Calculated properties

crystal & symmetry & case & functional & remark & highest spin magnetic moment among all atomic sites [μ_B] & energy relative to the unstrained structure [meV per atom] & uniaxial stress σ (positive in tension) [GPa] \\
\hline
CdMnO2 & C2/m & +0.8% uniaxial strain along [100] & PBE+U & doubtful & 4.663 & 0.373 & 1.159 \\